ωB97M-V//ωB97X-D3(BJ) predicts that the gas-phase dissociation TiCpBr3⁺ → TiCpBr2⁺ + Br (remark: not checked against measurements) has a dissociation energy (T = 0 K) of 1.24 eV.